Calculated properties

low-density non-crystalline InGaZnO4 (mass density 4.75 g/cm³), In atom (neighbours O at 2.01, 2.05, 2.09 and 2.10 Å; nearest metal In at 3.22 Å; 2.15 Å from the defect) at an O vacancy (charge +2; the missing O was bonded to 2 In and 1 Ga; nearest metals In at 2.1 Å, In at 2.3 Å, Ga at 2.7 Å, Ga at 3.3 Å and Ga at 3.9 Å) / HSE06 on r2SCAN geometries (remark: such values missed their lab check, which had only other elements; a learned potential made the glass) / quadrupole coupling C_Q of ¹¹⁵In: 252 MHz / field-gradient asymmetry η: 0.72